Calculated properties

[DFT-r2SCAN] orthorhombic Pt3Ni3Sc2 [Pmmm, orthorhombic], (010) face, Ni2Pt2-terminated, with Sc2NiPt beneath: work function = 4.76 eV
[r2SCAN with HSE06 band edges] cubic ordered Ga0.875Al0.125As [F-43m, cubic], Al vacancy defect: number of unpaired spins in charge state +1 = 0.00, number of unpaired spins in charge state -1 = 0.00, number of unpaired spins in charge state -2 = 1, number of unpaired spins in charge state -3 = 0.00
[r2SCAN with HSE06 band edges] marcasite-type osmium ditelluride, Br atom occupying a Te lattice site: emission bandwidth at 300 K for hole capture by a center of charge 0 = 0.22 eV
[DFT-r2SCAN] triclinic ordered Ba0.5Ca0.5O2 [P-1, triclinic], (001) face, O-terminated, with Ba beneath and, on the other side, CaO2-terminated, with O beneath: average surface formation energy = 0.58 J/m^2, E_SS − E_V (filled surface states) = 0.30 eV, mean tensile surface stress averaged over in-plane directions = 1.5 N/m
[DFT-r2SCAN] orthorhombic InMgCa3 [Cmcm, orthorhombic], (110) face, Ca-terminated, with In, Ca and Mg beneath: specific surface energy = 0.68 J/m^2
[r2SCAN+rVV10] monoclinic PdNb2S6 [C2/m, monoclinic], (20-1) face, S-terminated, with 2 S beneath: out-of-plane displacement of outer sulfur atoms (positive away from the slab centre) = 0.02 Å
[DFT-r2SCAN] monoclinic MgSeO3·2H2O [P2_1/c, monoclinic], (010) face, terminated by H (out of OH), with H, O (out of MgSeOH), O, O, MgSeH (out of MgSeOH), O, O (out of OH) and H beneath: out-of-plane displacement of outer hydrogen atoms (positive away from the slab centre) = 0.00 Å
[DFT-r2SCAN] corundum alumina [R-3c, rhombohedral], interstitial Zr diffusion, net charge +4 (remark: 2 of the search's elastic bands or relaxations gave no result, which could hide a lower path): migration barrier in all three dimensions = 4.26 eV